At the PBEsol on HSE06 geometries level, a pair made of Hf-site W and O-site S in monoclinic HfO2 [P21/c] (charge -1, spin 3/2, on the O site with 3 Hf at a mean 2.08 Å, about C1 symmetry, nucleus: O with 2 Hf at 1.99 to 2.11 Å and 1 W at 2.02 Å, 2.02 Å from the atom with the most spin) shows an a_iso(¹⁷O) of 0.87 MHz, a uniaxial hyperfine constant b of the oxygen-17 nucleus (A∥ = a + 2b) of 1.95 MHz, a nuclear quadrupole coupling constant of ¹⁷O of -1.37 MHz and an atomic spin population (Voronoi partitioning) of 0.126 electrons.